gaseous ReO2F3⁻, doublet, anion of: trifluorodioxorhenium by ωB97X-D3(BJ) → largest F–Re–O bond angle 120 deg, O–Re–O angle 120 deg